[r²SCAN on HSE06 geometries] 4H-silicon carbide, Si-on-C antisite neighboring a Cl substitutional on C (SiC–ClC), 4H polytype, C(h) and C(k) sites, q = +2, S = 1/2, symmetry ~Cs: spin population summed over all C atoms = 0.27 electrons, spin population summed over all Cl atoms = 0.02 electrons, spin population summed over all Si atoms = 0.71 electrons